Simulation summary

| Formula | Space group | Theory | States at the Fermi level [per eV per atom] |
|---|---|---|---|
| SrMg12 | I4/mmm | r²SCAN | 0.34 |
| Sc$_4$Rh$_2$PdGa | R-3m, No. 166 | r²SCAN | 0.48 |
| ordered Mg$_{0.5}$Zn$_{0.5}$Au | Fm-3m, No. 225 | r²SCAN | 0.24 |
| Zn$_4$InAs$_3$ | R-3m, No. 166 | r²SCAN | 0.11 |
| Ni2RhCu3 | P21/m | r²SCAN | 0.81 |
| Hf$_2$Zr$_3$Rh | Cmmm, No. 65 | r²SCAN | 1.01 |
| MoAlB MAB phase | - | r²SCAN | 0.22 |
| BaSrCu$_4$Si$_2$ | P-6m2, No. 187 | r²SCAN | 0.42 |
| CuAuSb$_4$ | P2$_1$/c, No. 14 | r²SCAN | 0.39 |
| Sb$_3$As$_2$ | R-3m, No. 166 | r²SCAN+rVV10 | 0.45 |
| LaCo$_6$Ge$_4$ | P-6m2, No. 187 | r²SCAN | 0.46 |
| W$_3$RhB$_3$ | Cmcm, No. 63 | r²SCAN | 0.44 |
| Sr$_2$RuRh$_3$Si$_4$ | P-4m2, No. 115 | r²SCAN | 0.30 |
| V4W3Mo4 | C2/m | r²SCAN | 0.51 |
| Sr$_3$PtZn | P2$_1$/m, No. 11 | r²SCAN | 0.83 |
| BaRh$_2$Zn$_3$ | P6/mmm, No. 191 | r²SCAN | 0.25 |
| BaAu$_6$Al | P4/mmm, No. 123 | r²SCAN | 0.38 |
| ZrFe | Cmcm, No. 63 | r²SCAN | 0.94 |
| YAu$_2$ZnGa$_2$ | P-3m1, No. 164 | r²SCAN | 0.43 |
| GdPd$_3$ | Pm-3m, No. 221 | r²SCAN | 0.27 |
| Ba$_2$LaAg$_3$O$_6$ | P4/mmm, No. 123 | r²SCAN | 0.12 |
| La$_6$NiIr$_3$ | P2$_1$/m, No. 11 | r²SCAN | 0.66 |
| Sr$_2$SnGe$_2$ | Cmmm, No. 65 | r²SCAN | 0.29 |
| HfRhIrIn | I-4m2, No. 119 | r²SCAN | 0.23 |
| Y$_2$Rh | C2/m, No. 12 | r²SCAN | 0.86 |
| SrSiH | R-3m, No. 166 | r²SCAN | 0.17 |
| YPd$_7$Au$_4$ | P-1, No. 2 | r²SCAN | 0.30 |
| Ba$_6$Ag$_5$ | Immm, No. 71 | r²SCAN | 0.94 |
| Y$_2$Ru$_2$Ge$_2$C | C2/m, No. 12 | r²SCAN | 0.50 |
| SrCa$_2$Al$_9$ | R-3m, No. 166 | r²SCAN | 0.43 |
| Hf$_6$Fe$_5$Ir | Cmmm, No. 65 | r²SCAN | 0.34 |
| LaCo$_2$AsN | Cmcm, No. 63 | r²SCAN | 0.53 |